| Compound | Space group | Case | Theory | Result |
|---|---|---|---|---|
| Mg$_2$Pd | I4/mcm, No. 140 | (1 0 0) slab, slab thickness = 9.5 Å | r2SCAN+SOC | vacuum work function 3.4 eV |
| Nb$_3$Rh | Pm$\bar{3}$n, No. 223 | W-on-Nb substitution, dopant: W, 16.7% | r2SCAN | DOS near E$_F$ (about ±0.4 eV) 0.904 states/eV per atom |
| LaCuNiGe$_2$ | P4/nmm, No. 129 | - | HSE06 | theoretical band gap E$_g$ 0.0 eV |
| Hf3Sn2S3Se7 | P3m1 | - | r2SCAN+D3(BJ)-ATM | theoretical maximum gap around the Fermi energy 0.901 eV; theoretical occupied-unoccupied gap 0.901 eV |
| Zr$_6$C$_2$N | - | thin film exposing the (101) face, approximately 10 Å in thickness, {301}-oriented in the parent tetragonal frame, germanium in place of the outermost carbon | PBEsol | average nearest-neighbour interatomic distance 2.302 Å; thickness between the outermost atoms 9.999 Å; distance from a substituted site to the nearest host atom in the film 2.686 Å |
| CuPSe | Pnma, No. 62 | - | r2SCAN | E$_{form}$ -0.2 eV per atom |
| Sc$_2$RuPd | P4/mmm, No. 123 | (1 1 0) slab, slab thickness = 4.6 Å | r2SCAN+SOC | DOS near E$_F$ (about ±0.2 eV) 0.482 states/eV per atom |
| CaCuO2 | P4/mmm | La substituting for Ca, 1 in 8 | AM05 | DOS near E$_F$ (about ±0.4 eV) 0.166 states/eV per atom |